Calculated properties

formula & system & method & remark & fragmentation energy into adsorbed clusters of 3 and 3 atoms [eV] \\
\hline
a 6-atom Cu cluster on Si(100)-(2×1), with one Cl on each dimer atom & lowest form found, unreacted with the surface & r2SCAN+rVV10 & this method missed its lab check; an atom lies within the surface; a larger cell may hold a lower, longer shape; rests on an intact structure that is metastable against reacting with the surface & 0.81 \\
cluster of 6 Re atoms on a MoS$_2$ monolayer & lowest total energy among the structures sampled, no cluster-surface reaction & r2SCAN+rVV10 & this method missed its lab check; rests on an intact structure that is metastable against reacting with the surface & 5.90 \\